- adsorbed B2H6 on bare Rh(111), coverage 1.01 per nm², reacted: split into B2H5 (on Rh) and H (on Rh), 2 B-H bonds opened: r2SCAN+rVV10 (remark: this method missed its lab check) energy of reactive adsorption from the gas phase, negative for exothermic adsorption -3.23 eV